Computed values

- Cs2CrClBr5 (I4mm), ferromagnetic (101) planes stacked antiferromagnetically: AM05 (remark: doubtful: it includes the strain energy of another functional's geometry) E − E(FM start) 11.59 meV per Cr atom